Compound & Case & Functional & Remark & 300 °C reverse rate constant per site at unit coverages, log10(k/s⁻¹) \\
\hline
the reaction MoF5* → MoF4* + F* on Mo(110) precovered with 23.2 B per nm² & 1.12 nm² cell & harmonic transition-state theory on rev-vdW-DF2 & this method missed its lab check on clean surfaces' barriers; an adsorbed state may be short-lived; a ligand has nearly left the adsorbed molecule; the saddle has no imaginary mode on a rigid slab & 0.5 \\